Simulation summary

[ωB97M-V//ωB97X-D3(BJ)] gas-phase dissociative ionization e⁻ + Mo(acac)3 → Mo(acac)2 + acac⁺ (rearranged) + 2 e⁻, acac: acetylacetonato (remark: not checked against measurements): thermodynamic threshold (T = 0 K) = 12.37 eV
[PBE0-D3(BJ)//ωB97X-D3(BJ)] gas-phase dissociative electron attachment e⁻ + CrO2(OEt)2 → CrO(OEt)2 + O⁻ (remark: not checked against measurements; the double hybrid and the other functionals disagree): thermodynamic threshold (T = 0 K) = 2.82 eV
[CCSD(T)//ωB97X-D3(BJ)] dissociative electron attachment to gas-phase TaFCl4 yielding Cl⁻ and TaFCl3 (remark: not checked against measurements): thermodynamic threshold (T = 0 K) = 0.30 eV
[PBE0-D3(BJ)//ωB97X-D3(BJ)] gas-phase dissociative electron attachment e⁻ + Zr(GeH3)(NMe2)3 → Zr(GeH3)(NMe2)2 + NMe2⁻ (remark: not checked against measurements): thermodynamic threshold (T = 0 K) = 3.48 eV
[PBE0-D3(BJ)//ωB97X-D3(BJ)] gas-phase dissociative electron attachment e⁻ + MnCp(CO)2(OH2) → MnCp(CO)2⁻ + H2O (remark: not checked against measurements; the double hybrid and the other functionals disagree): thermodynamic threshold (T = 0 K) = -0.91 eV
[r²SCAN-D4//ωB97X-D3(BJ)] the gas-phase dissociative ionization e⁻ + MnCp(CO)2(PH3) → MnCp(CO)(PH3)⁺ + CO + 2 e⁻ (remark: not checked against measurements; a ground state's spin is unsure): thermodynamic threshold (T = 0 K) = 9.09 eV
[B2GP-PLYP-D3(BJ)//ωB97X-D3(BJ)] gas-phase dissociative electron attachment e⁻ + La(NMe2)3 → La(NMe2)2 + NMe2⁻ (remark: not checked against measurements): thermodynamic threshold (T = 0 K) = 2.96 eV
[PBE0-D3(BJ)//ωB97X-D3(BJ)] the gas-phase dissociative ionization e⁻ + Co(CO)(NO)(thf) → Co(CO)(thf)⁺ + NO + 2 e⁻, thf: tetrahydrofuran (remark: not checked against measurements; the double hybrid and the other functionals disagree): thermodynamic threshold (T = 0 K) = 7.47 eV
[r²SCAN-D4//ωB97X-D3(BJ)] gas-phase dissociative electron attachment e⁻ + Zr(NMe2)3(SMe) → Zr(NMe2)3⁻ + SMe (remark: not checked against measurements): thermodynamic threshold (T = 0 K) = 3.65 eV
[B2GP-PLYP-D3(BJ)//ωB97X-D3(BJ)] gas-phase ion-pair formation e⁻ + Nb(SiMe3)F4 → NbF4⁻ + SiMe3⁺ + e⁻ (remark: not checked against measurements): thermodynamic threshold (T = 0 K) = 6.69 eV
[B2GP-PLYP-D3(BJ)//ωB97X-D3(BJ)] gas-phase dissociative ionization e⁻ + LaPhCl2 → LaCl2 + Ph⁺ + 2 e⁻ (remark: not checked against measurements): thermodynamic threshold (T = 0 K) = 11.59 eV
[B2GP-PLYP-D3(BJ)//ωB97X-D3(BJ)] gas-phase dissociative ionization e⁻ + La(OEt)3 → La(OEt)2⁺ + OEt + 2 e⁻ (remark: not checked against measurements; a structure keeps a stray imaginary mode): thermodynamic threshold (T = 0 K) = 9.35 eV
[B2GP-PLYP-D3(BJ)//ωB97X-D3(BJ)] the gas-phase dissociative ionization e⁻ + AlCl2(hmds) → AlCl2⁺ + hmds + 2 e⁻, hmds: bis(trimethylsilyl)amido (remark: not checked against measurements): thermodynamic threshold (T = 0 K) = 12.75 eV
[ωB97M-V//ωB97X-D3(BJ)] gas-phase dissociative electron attachment e⁻ + SiF3(iPr-amd) → SiF2(iPr-amd) + F⁻, iPr-amd: N,N'-diisopropylacetamidinato (remark: not checked against measurements): thermodynamic threshold (T = 0 K) = 3.63 eV
[r²SCAN-D4//ωB97X-D3(BJ)] gas-phase dissociative ionization e⁻ + Hf(NH2)3(NMe2) → Hf(NH2)3 + NMe2⁺ (rearranged) + 2 e⁻ (remark: not checked against measurements): thermodynamic threshold (T = 0 K) = 9.77 eV
[CCSD(T)//ωB97X-D3(BJ)] the gas-phase dissociative ionization e⁻ + HfCl4(NCMe) → HfCl3(NCMe) + Cl⁺ + 2 e⁻, NCMe: acetonitrile (remark: not checked against measurements): thermodynamic threshold (T = 0 K) = 17.55 eV